Calculated properties

Q: What does LDA give for wurtzite AlN with Mg on 6.25% of the cation sites and Mo on 2.08% of the cation sites (stress-free, one quasi-random Al44Mg3MoN48 cell, single domain) (remark: not checked against measurements)?
A: The piezoelectric tensor element e33 is 1.84 C/m2, the piezoelectric tensor element e31 is -0.68 C/m2, the piezoelectric tensor element e15 is -0.34 C/m2 and the e31,f is -1.33 C/m2.

Task: estimate the GGA-PBEsol result for magnesium- and zirconium-codoped wurtzite GaN, with 8.33% and 8.33% of cation sites occupied, respectively ((0001) thin film under 0% biaxial strain, one quasirandom Ga40Mg4Zr4N48 supercell, monodomain state) (remark: not checked against measurements).
Answer: piezoelectric tensor element e33 1.24 C/m2, piezoelectric tensor element e31 -0.49 C/m2, piezoelectric tensor element e15 -0.30 C/m2 and e31,f -0.91 C/m2

Task: estimate the r²SCAN result for Be-doped wurtzite ZnO with Be on 8.33% of cation sites ((0001) thin film under -2% biaxial strain, one quasirandom Zn44Be4O48 supercell, monodomain state) (remark: not checked against measurements).
Answer: piezoelectric tensor element e33 0.98 C/m2, piezoelectric tensor element e31 -0.77 C/m2, piezoelectric tensor element e15 -0.57 C/m2 and e31,f -1.21 C/m2

Task: estimate the r2SCAN+rVV10 result for polar orthorhombic ZrO2 (space group 29) with a cation-site C fraction of 3.12% (zero stress, single Zr31CO64 SQS, single domain, axis 1 ∥ long axis, axis 3 ∥ P (fluorite reference)) (remark: not checked against measurements).
Answer: piezoelectric tensor element e33 -1.27 C/m2, piezoelectric tensor element e31 -1.44 C/m2, piezoelectric tensor element e32 -1.63 C/m2, piezoelectric tensor element e15 -0.22 C/m2 and piezoelectric tensor element e24 0.61 C/m2

Q: What does LDA give for HfO2 (polar orthorhombic Pca2₁) doped with Y on 6.25% of the cation sublattice and charge-balanced by vacancies on 1.56% of O sites (coherently strained (001) film, -3% biaxial, disorder represented by one Hf30Y2O63 quasirandom cell, single ferroelectric domain, 1-axis long, 3-axis parallel to the fluorite-referenced polarization) (remark: not checked against measurements; functionals disagree widely)?
A: The piezoelectric tensor element e33 is -0.69 C/m2.

Task: estimate the r²SCAN result for magnesium- and titanium-codoped wurtzite GaN, with 25% and 25% of cation sites occupied, respectively (zero stress, one Ga24Mg12Ti12N48 special quasirandom structure (SQS), single-domain) (remark: not checked against measurements).
Answer: piezoelectric tensor element e33 1.28 C/m2, piezoelectric tensor element e31 -0.40 C/m2, piezoelectric tensor element e15 -0.19 C/m2 and e31,f -0.98 C/m2

Task: estimate the GGA-PBEsol result for HfO2 (polar orthorhombic Pca2₁) doped with Er on 6.25% of the cation sublattice and charge-balanced by vacancies on 1.56% of O sites (coherently strained (001) film, -2% biaxial, disorder represented by one Hf30Er2O63 quasirandom cell, single ferroelectric domain, 1-axis long, 3-axis parallel to the fluorite-referenced polarization) (remark: not checked against measurements).
Answer: piezoelectric tensor element e33 -0.73 C/m2, piezoelectric tensor element e31 -0.65 C/m2, piezoelectric tensor element e32 -1.38 C/m2, piezoelectric tensor element e15 0.02 C/m2 and piezoelectric tensor element e24 0.79 C/m2

Q: What does r²SCAN give for ZrO2 (polar orthorhombic Pca2₁) doped with Ca on 3.12% of the cation sublattice and charge-balanced by vacancies on 1.56% of O sites (coherently strained (111) film, +3% biaxial, disorder represented by one Zr31CaO63 quasirandom cell, single ferroelectric domain, 1-axis long, 3-axis parallel to the fluorite-referenced polarization) (remark: not checked against measurements; the polar phase is strongly distorted)?
A: The piezoelectric tensor element e33 is -1.49 C/m2, the piezoelectric tensor element e31 is -3.42 C/m2, the piezoelectric tensor element e32 is -2.82 C/m2, the piezoelectric tensor element e15 is -0.34 C/m2 and the piezoelectric tensor element e24 is 0.98 C/m2.

Task: estimate the r²SCAN result for Hf0.5Zr0.5O2 (polar orthorhombic Pca2₁) doped with Zn on 3.12% of the cation sublattice and charge-balanced by vacancies on 1.56% of O sites (zero stress, single Zr16Hf15ZnO63 SQS, single domain, axis 1 ∥ long axis, axis 3 ∥ P (fluorite reference)) (remark: not checked against measurements).
Answer: piezoelectric tensor element e33 -1.22 C/m2, piezoelectric tensor element e31 -1.78 C/m2, piezoelectric tensor element e32 -1.65 C/m2, piezoelectric tensor element e15 -0.26 C/m2 and piezoelectric tensor element e24 0.64 C/m2

Q: What does r²SCAN give for wurtzite AlN with Mg on 25% of the cation sites and Zr on 25% of the cation sites (stress-free, one quasi-random Al24Mg12Zr12N48 cell, single domain) (remark: not checked against measurements)?
A: The piezoelectric tensor element e33 is 3.10 C/m2, the piezoelectric tensor element e31 is -0.69 C/m2, the piezoelectric tensor element e15 is -0.25 C/m2 and the e31,f is -2.99 C/m2.

Task: estimate the GGA-PBEsol result for In-doped wurtzite GaN with In on 16.7% of cation sites ((0001) thin film under -2% biaxial strain, one quasirandom Ga40In8N48 supercell, monodomain state) (remark: not checked against measurements).
Answer: piezoelectric tensor element e33 0.61 C/m2, piezoelectric tensor element e31 -0.66 C/m2, piezoelectric tensor element e15 -0.42 C/m2 and e31,f -0.82 C/m2

Task: estimate the r2SCAN+rVV10 result for wurtzite ZnO with Mg on 50% of the cation sites, with the dopants confined to every second basal plane (stress-free, Zn24Mg24O48 cell, single domain) (remark: not checked against measurements).
Answer: piezoelectric tensor element e33 1.56 C/m2, piezoelectric tensor element e31 -0.63 C/m2, piezoelectric tensor element e15 -0.46 C/m2 and e31,f -1.56 C/m2

Task: estimate the r2SCAN+rVV10 result for Gd-doped wurtzite AlN with Gd on 8.33% of cation sites (zero stress, one Al44Gd4N48 special quasirandom structure (SQS), single-domain) (remark: not checked against measurements).
Answer: piezoelectric tensor element e33 1.61 C/m2, piezoelectric tensor element e31 -0.64 C/m2, piezoelectric tensor element e15 -0.35 C/m2 and e31,f -1.19 C/m2

Task: estimate the r2SCAN+rVV10 result for w-Al0.67Sc0.33N with 2.08% of the anion sites occupied by C and 2.08% by O (zero stress, one Al32Sc16CN46O special quasirandom structure (SQS), single-domain) (remark: not checked against measurements).
Answer: piezoelectric tensor element e33 2.53 C/m2, piezoelectric tensor element e31 -0.75 C/m2, piezoelectric tensor element e15 -0.24 C/m2 and e31,f -2.34 C/m2

Task: estimate the r2SCAN+rVV10 result for wurtzite AlN with Lu on 50% of the cation sites (stress-free, one quasi-random Al24Lu24N48 cell, single domain) (remark: not checked against measurements).
Answer: piezoelectric tensor element e33 2.72 C/m2, piezoelectric tensor element e31 -0.74 C/m2, piezoelectric tensor element e15 -0.16 C/m2 and e31,f -2.80 C/m2

Task: estimate the r2SCAN+rVV10 result for wurtzite AlN with Gd on 33.3% of the cation sites ((0001) film at 0% biaxial strain, one quasi-random Al32Gd16N48 cell, single domain) (remark: not checked against measurements).
Answer: piezoelectric tensor element e33 1.81 C/m2, piezoelectric tensor element e31 -0.78 C/m2, piezoelectric tensor element e15 -0.47 C/m2 and e31,f -1.69 C/m2

Task: estimate the r²SCAN result for Sb-doped wurtzite AlN with Sb on 16.7% of cation sites (zero stress, one Al40Sb8N48 special quasirandom structure (SQS), single-domain) (remark: not checked against measurements).
Answer: piezoelectric tensor element e33 0.85 C/m2, piezoelectric tensor element e31 -0.05 C/m2, piezoelectric tensor element e15 -0.06 C/m2 and e31,f -0.30 C/m2

Task: estimate the r²SCAN result for Hf0.5Zr0.5O2 (polar orthorhombic Pca2₁) doped with Ba on 3.12% of the cation sublattice and charge-balanced by vacancies on 1.56% of O sites (coherently strained (111) film, +3% biaxial, disorder represented by one Zr16Hf15BaO63 quasirandom cell, single ferroelectric domain, 1-axis long, 3-axis parallel to the fluorite-referenced polarization) (remark: not checked against measurements; functionals disagree widely).
Answer: piezoelectric tensor element e33 -2.80 C/m2

Q: What does LDA give for cation-codoped polar orthorhombic HfO2 containing Lu (12.5% of cation sites) and Ta (12.5% of cation sites) (zero stress, single Hf24Lu4Ta4O64 SQS, single domain, axis 1 ∥ long axis, axis 3 ∥ P (fluorite reference)) (remark: not checked against measurements)?
A: The piezoelectric tensor element e33 is -1.47 C/m2, the piezoelectric tensor element e31 is -1.37 C/m2, the piezoelectric tensor element e32 is -1.33 C/m2, the piezoelectric tensor element e15 is -0.18 C/m2 and the piezoelectric tensor element e24 is 0.74 C/m2.

Q: What does r2SCAN+rVV10 give for beryllium- and tin-codoped wurtzite GaN, with 16.7% and 16.7% of cation sites occupied, respectively (zero stress, one Ga32Be8Sn8N48 special quasirandom structure (SQS), single-domain) (remark: not checked against measurements)?
A: The piezoelectric tensor element e33 is 0.88 C/m2, the piezoelectric tensor element e31 is -0.44 C/m2, the piezoelectric tensor element e15 is -0.28 C/m2 and the e31,f is -0.68 C/m2.

Q: What does r²SCAN give for polar orthorhombic (Pca21) ZrO2 with Y on 12.5% of the cation sites, Ge on 6.25% of the cation sites and compensating vacancies on 3.12% of the O sites (stress-free, one quasi-random Zr26Y4Ge2O62 cell, single domain, axis 1 the long one and 3 along the polarization as counted from fluorite) (remark: not checked against measurements; the polar phase is strongly distorted; functionals disagree widely)?
A: The piezoelectric tensor element e33 is -0.58 C/m2.

Q: What does HSE give for gallium- and gadolinium-codoped wurtzite AlN, with 8.33% and 8.33% of cation sites occupied, respectively (zero stress, one Al40Ga4Gd4N48 special quasirandom structure (SQS), single-domain) (remark: not checked against measurements)?
A: The piezoelectric tensor element e33 is 1.50 C/m2, the piezoelectric tensor element e31 is -0.57 C/m2, the piezoelectric tensor element e15 is -0.37 C/m2 and the e31,f is -1.08 C/m2.

Q: What does LDA give for Pca2₁ Hf0.5Zr0.5O2 (coherently strained (011) film, 0% biaxial, disorder represented by one Hf16Zr16O64 quasirandom cell, single ferroelectric domain, 1-axis long, 3-axis parallel to the fluorite-referenced polarization) (remark: not checked against measurements)?
A: The piezoelectric tensor element e33 is -1.61 C/m2, the piezoelectric tensor element e31 is -1.24 C/m2, the piezoelectric tensor element e32 is -1.52 C/m2, the piezoelectric tensor element e15 is -0.17 C/m2 and the piezoelectric tensor element e24 is 0.74 C/m2.

Q: What does r2SCAN+rVV10 give for Gd-doped wurtzite Al0.67Sc0.33N with Gd on 2.08% of cation sites (zero stress, one Al31Sc16GdN48 special quasirandom structure (SQS), single-domain) (remark: not checked against measurements)?
A: The piezoelectric tensor element e33 is 2.54 C/m2, the piezoelectric tensor element e31 is -0.72 C/m2, the piezoelectric tensor element e15 is -0.26 C/m2 and the e31,f is -2.38 C/m2.

Task: estimate the r²SCAN result for cation-codoped polar orthorhombic HfO2 containing La (6.25% of cation sites) and Nb (6.25% of cation sites) (coherently strained (001) film, +2% biaxial, disorder represented by one Hf28La2Nb2O64 quasirandom cell, single ferroelectric domain, 1-axis long, 3-axis parallel to the fluorite-referenced polarization) (remark: not checked against measurements).
Answer: piezoelectric tensor element e33 -2.65 C/m2, piezoelectric tensor element e31 -4.99 C/m2, piezoelectric tensor element e32 -2.56 C/m2, piezoelectric tensor element e15 -0.87 C/m2 and piezoelectric tensor element e24 0.19 C/m2

Q: What does HSE give for cation-codoped polar orthorhombic ZrO2 containing Sr (3.12% of cation sites) and W (3.12% of cation sites) (zero stress, single Zr30SrWO64 SQS, single domain, axis 1 ∥ long axis, axis 3 ∥ P (fluorite reference)) (remark: not checked against measurements)?
A: The piezoelectric tensor element e33 is -1.89 C/m2, the piezoelectric tensor element e31 is -3.23 C/m2, the piezoelectric tensor element e32 is -2.15 C/m2, the piezoelectric tensor element e15 is -0.47 C/m2 and the piezoelectric tensor element e24 is 0.62 C/m2.

Q: What does LDA give for calcium- and tin-codoped wurtzite GaN, with 12.5% and 12.5% of cation sites occupied, respectively (zero stress, one Ga36Ca6Sn6N48 special quasirandom structure (SQS), single-domain) (remark: not checked against measurements)?
A: The piezoelectric tensor element e33 is 1.14 C/m2, the piezoelectric tensor element e31 is -0.50 C/m2, the piezoelectric tensor element e15 is -0.34 C/m2 and the e31,f is -0.92 C/m2.

Q: What does r²SCAN give for calcium- and titanium-codoped wurtzite AlN, with 8.33% and 8.33% of cation sites occupied, respectively ((0001) thin film under -1% biaxial strain, one quasirandom Al40Ca4Ti4N48 supercell, monodomain state) (remark: not checked against measurements)?
A: The piezoelectric tensor element e33 is 1.40 C/m2, the piezoelectric tensor element e31 is -0.57 C/m2, the piezoelectric tensor element e15 is -0.38 C/m2 and the e31,f is -1.09 C/m2.

Task: estimate the r2SCAN+rVV10 result for B-doped wurtzite Ga0.75Sc0.25N with B on 16.7% of cation sites (zero stress, one Ga28Sc12B8N48 special quasirandom structure (SQS), single-domain) (remark: not checked against measurements).
Answer: piezoelectric tensor element e33 1.51 C/m2, piezoelectric tensor element e31 -0.59 C/m2, piezoelectric tensor element e15 -0.21 C/m2 and e31,f -1.29 C/m2

Task: estimate the LDA result for calcium- and silicon-codoped wurtzite AlN, with 16.7% and 16.7% of cation sites occupied, respectively ((0001) thin film under -1% biaxial strain, one quasirandom Al32Ca8Si8N48 supercell, monodomain state) (remark: not checked against measurements; functionals disagree widely).
Answer: piezoelectric tensor element e33 1.14 C/m2

Q: What does GGA-PBEsol give for strontium- and tin-codoped wurtzite AlN, with 4.17% and 4.17% of cation sites occupied, respectively (zero stress, one Al44Sr2Sn2N48 special quasirandom structure (SQS), single-domain) (remark: not checked against measurements)?
A: The piezoelectric tensor element e33 is 1.60 C/m2, the piezoelectric tensor element e31 is -0.59 C/m2, the piezoelectric tensor element e15 is -0.39 C/m2 and the e31,f is -1.12 C/m2.

Task: estimate the r²SCAN result for Hf0.5Zr0.5O2 (polar orthorhombic Pca2₁) doped with Mn on 3.12% of the cation sublattice and charge-balanced by vacancies on 1.56% of O sites (zero stress, single Zr16Hf15MnO63 SQS, single domain, axis 1 ∥ long axis, axis 3 ∥ P (fluorite reference)) (remark: not checked against measurements).
Answer: piezoelectric tensor element e33 -1.20 C/m2, piezoelectric tensor element e31 -1.68 C/m2, piezoelectric tensor element e32 -1.59 C/m2, piezoelectric tensor element e15 -0.26 C/m2 and piezoelectric tensor element e24 0.65 C/m2